Formula, Symmetry, System, Method, Remark, Result
Ga₃AlSbAs₃, "Pmm2, orthorhombic", -, MACE-MPA-0 (machine-learned potential), -, G_Hill 28.83 GPa; VRH-averaged elastic modulus E 74.35 GPa; Poisson's ratio (Hill) 0.289; Vickers hardness predicted by an empirical model 4.354 GPa; longitudinal wave velocity of the polycrystalline aggregate 4.491 km/s; transverse wave speed c_T in a polycrystalline solid 2.445 km/s
In5As4Sb, I-4m2, -, WC, -, E_form -0.2 eV per atom
Ti3Pt2PdGa2Al, Amm2, -, r2SCAN+rVV10+SOC, "doubtful: the average over energy may be far from the value at the Fermi level itself, and can even change the other way", density of electronic states g(E) within roughly 0.2 eV on either side of the Fermi level 0.571 states/eV per atom
CdAlInO₄, "Imma, orthorhombic", -, DFT-r2SCAN, -, static dielectric constant κ 10
W₃Cr, "Pm3̄n, cubic", -, DFT-r2SCAN, -, E_form 0.2 eV per atom
HfPdGeSi, "Pmn2₁, orthorhombic", -, DFT-PBEsol, -, Debye temperature Θ_D from the average sound velocity 252.6 K
RuCuNiAl₃, "P3m1, trigonal", -, DFT (LDA), -, density of electronic states g(E) within roughly 0.2 eV on either side of the Fermi level 0.497 states/eV per atom
cadmium orthostannate, "C2/m, monoclinic", -, PET-OMAD-S (machine-learned potential), without LO-TO splitting, highest optical phonon frequency at Γ 619 cm⁻¹
Mg₂AuSn, "P4/mmm, tetragonal", -, DFT-PBEsol, -, ρ_0 × λ (∥ c) 10.21 10⁻¹⁶ Ω m²
Ta₂WSi₂, "P4/mbm, tetragonal", -, PET-OMAD-S (machine-learned potential), -, B_0 222 GPa
ZrHf₂Ru, "P4mm, tetragonal", -, DFT-PBEsol, -, density of electronic states g(E) within roughly 0.2 eV on either side of the Fermi level 1.014 states/eV per atom; mean magnitude of the group velocity on the Fermi surface 3.627 10⁵ m/s; G_Hill 66.66 GPa; VRH-averaged elastic modulus E 172.3 GPa; elastic modulus C11 260.2 GPa; elastic modulus C12 84.97 GPa
Mo₂Pb₃Sb, "Fmm2, orthorhombic", -, SOGGA11, -, volume per atom 22 Å³ per atom
Ta₃Ru, "Pm3̄n, cubic", -, OFR2, -, density of electronic states g(E) within roughly 0.2 eV on either side of the Fermi level 0.629 states/eV per atom
TaHfMoS6, P3m1, -, rVV10, -, elastic modulus C33 51.77 GPa; elastic modulus C44 9.52 GPa; Poisson's ratio (Hill) 0.281
FeCu₂Zn₄, "I4/mmm, tetragonal", -, DFT-PBEsol, without LO-TO splitting, highest optical phonon frequency at Γ 287 cm⁻¹
fluorosulfonyl azide, "Cc, monoclinic", pressure: 0.5 GPa, HSE03, -, calculated band gap 5.8 eV